TiSnSi2O8 (Immm) by DFT (PBEsol) → bulk elastic modulus 248 GPa